Simulation summary

- LaCoO3 (lanthanum cobaltate) in Imma, no. 74, nonmagnetic calculation: DFT-PBE density of states at the Fermi energy 0.198 states/eV per atom, E − E(FM start) -7.39 meV per Co atom
- ordered GeSe0.4Te0.6 in R-3m, no. 166: WC (remark: doubtful: the gap is so narrow that the bands may be inverted) direction-averaged hole mass m_h (harmonic mean) 0.032 m_0
- Co3Pt2Fe2 in I4/mmm, no. 139, biaxially strained by +3% in the (100) plane: DFT-PBE magnetization M 1.6 μB per atom
- Mg2Pb3S4Se in R3m, no. 160: MACE-MPA-0 (machine-learned potential) softest optical mode frequency at q = 0 (negative if unstable) 29.68 1/cm
- SnWO5 in Pm, +1% biaxial strain in the (001) plane: DFT-PBEsol E(ε) − E(0) 1.952 meV/atom, mean in-plane stress σ_∥ (positive = tensile) 2.627 GPa
- L12 NiFe3, +1% [001] uniaxial strain: WC mean density of states in a window of roughly ±0.2 eV centred on E_F 1.425 states/eV per atom, mean magnitude of the group velocity on the Fermi surface 2.563 10⁵ m/s, spin polarization near the Fermi level 20.98 %, largest single-site spin moment (m_max) 1.790 μ_B
- AlGaBN3 in P3m1, no. 156, at a pressure of 9 GPa: DFT-r2SCAN m_e* 0.40 m_0
- MnGa2S4 (manganese gallium sulfide), ultrathin sheet, +1.5% equibiaxial in-plane strain: PET-OMat-S (machine-learned potential) E(ε) − E(0) 2.939 meV/atom, mean in-plane stress (σ_xx + σ_yy)/2 (negative in compression) 1.785 N/m